DFT results

| Compound | Space group | Case | Theory | Remark | Result |
|---|---|---|---|---|---|
| Ag | Fm-3m | free-standing 0.98 nm diameter [111] nanowire, 31 atoms per repeat, 300 K, current along the wire | r²SCAN | not checked against measurements | Sharvin conductance 5.50 G₀; ballistic conductance per unit cross-sectional area 0.565 ×10¹⁵ S/m²; (G$_{bal}$/A)/(G$_{bal}$/A)_bulk 0.653; fraction of bulk conductivity at the same constant scattering time 0.352 |
| hexagonal Os | P6$_{3}$/mmc | unsupported Ø 1.23 nm nanowire with [2$\bar{1}$$\bar{1}$0] axial orientation, made, 23-atom repeat unit, axial transport at 300 K | PBEsol + non-self-consistent spin-orbit coupling on rescaled r2SCAN geometries | not checked against measurements; functionals differ widely on its moments; its moments gain little, and may vanish with more k-points | ballistic Landauer conductance at μ − E$_{F}$ = -0.2 eV 20.5 G₀; ballistic Landauer conductance at μ − E$_{F}$ = -0.1 eV 20.0 G₀; ballistic Landauer conductance at μ − E$_{F}$ = +0.1 eV 19.2 G₀; ballistic Landauer conductance at μ − E$_{F}$ = +0.2 eV 19.2 G₀ |